Simulation summary

We ran r2SCAN meta-GGA on L12-ordered AgCu3 and found that its formation energy per atom is 0.09 eV per atom.

When LiVRhTl (F-43m) is calculated with r2SCAN meta-GGA, the formation energy per atom is -0.09 eV per atom.

When In2BiSbO8 (Immm) is calculated with DFT-LDA (remark: doubtful: it includes the strain energy of another functional's geometry), the formation energy per atom is -1.64 eV per atom.

When trigonal Ag2Cd2LaP4Sc (P3m1, no. 156) is calculated with SCAN (remark: doubtful: it includes the strain energy of another functional's geometry), the formation energy per atom is -0.69 eV per atom.